Calculated properties

We ran harmonic transition-state theory on rev-vdW-DF2 on the reaction CF2O* → CFO* + F* on Rh(100) (remark: this method missed its lab check on barriers) and found that its log10 of the forward rate constant in s⁻¹ (200 °C) is 11.9, its log10 of the forward rate constant in s⁻¹ (300 °C) is 12.1, its log10 of the forward rate constant in s⁻¹ (400 °C) is 12.3, its log10 of the backward rate constant in s⁻¹ (300 °C, per site at unit coverages) is 3.6 and its log10 of the reaction probability per collision from the gas (300 °C) is 0.0.
We ran harmonic transition-state theory on optB88-vdW//rev-vdW-DF2 on the reaction Ru(MeCp)2* → Ru(cyclo[C(CH2)CHCHCHCH])(MeCp)* + H* on Ru(0001) precovered with 7.5 O per nm² (in-plane cell area 1.59 nm²) (remark: the same calculation in rev-vdW-DF2 missed its lab check on clean surfaces' barriers; the barrier may be too high, as the path starts above the reactants' lowest state; may be too fast, as any rise to the separated fragments isn't counted) and found that its log10 of the forward rate constant in s⁻¹ (200 °C) is 3.2, its log10 of the forward rate constant in s⁻¹ (300 °C) is 4.9 and its log10 of the forward rate constant in s⁻¹ (400 °C) is 6.1.
When the reaction Ir(EtCp)(cod)* → Ir(cod)* + (EtCp)* on Ir(211) precovered with 7.7 CO per nm² (1.82 nm² cell, cod: 1,5-cyclooctadiene) is calculated with harmonic transition-state theory on rev-vdW-DF2 (remark: this method missed its lab check on clean surfaces' barriers; DFT didn't follow the whole path; may be too fast, as any rise to the separated fragments isn't counted), the log10 of the forward rate constant in s⁻¹ (200 °C) is 2.5, the log10 of the forward rate constant in s⁻¹ (300 °C) is 4.3 and the log10 of the forward rate constant in s⁻¹ (400 °C) is 5.6.